First-principles data

rutile stannic oxide, +1.5% biaxial strain parallel to (001) / rigid-ion Morse (force field) (remark: without LO-TO splitting) / top optical phonon 823 cm⁻¹ [observed: unstrained SnO2 (rutile, P42/mnm): highest zone-centre phonon 782 cm⁻¹ (single crystal, B2g)]